Calculated properties

r2SCAN+rVV10 gives an α-In2Se3 bilayer whose upper layer (4-fold side down) shifts laterally from BcCaB to CaAbC over an AcBbA lower layer (4-fold side up) (sites lettered from the bottom, anions in capitals) (remark: not checked against measurements; a layer's own planes slip at some shifts, so it may keep its form only by symmetry) a fixed lattice constant (a = a_monolayer) of 4.028 Å, a change in the electrostatic potential rise from the vacuum below to the vacuum above of 1.4 mV, a half the magnitude of the change in 2D out-of-plane polarization on switching of 0.006 pC/m, an interlayer binding energy of 15.08 meV/Å^2 and a τ_max for interlayer sliding of 310 MPa.